DFT results

Ba2Ir2RhAuB4 [C222]; r²SCAN; density of states within about 0.2 eV of the Fermi level: 0.339 states/eV per atom